Task: estimate the AM05 result for Al$_3$Co$_2$ in P$\bar{3}$m1.
Answer: formation energy -0.4 eV/atom

Task: estimate the DFT-LDA result for InAlGaP2Sb in Cm (remark: doubtful: it includes the strain energy of another functional's geometry).
Answer: formation energy -0.2 eV/atom

Q: What does WC give for Rh3In4 in Cmmm (remark: doubtful: it includes the strain energy of another functional's geometry)?
A: The formation energy is -0.4 eV/atom.

Task: estimate the SOGGA result for ScSbSe in P4/nmm.
Answer: formation energy -1.1 eV/atom

Task: estimate the r²SCAN+D3(BJ) result for Bi$_4$As$_2$S$_3$ in P$\bar{3}$m1.
Answer: formation energy -0.3 eV/atom

Q: What does HSE06 hybrid DFT give for Ni$_3$Ga$_2$Al in P$\bar{3}$m1?
A: The formation energy is -0.5 eV/atom.

Q: What does r2SCAN meta-GGA give for Sc$_3$AuO$_6$ in P$\bar{1}$?
A: The formation energy is -2.9 eV/atom.

Task: estimate the GGA-PBEsol result for YGa4BN6 in P3m1.
Answer: formation energy -0.5 eV/atom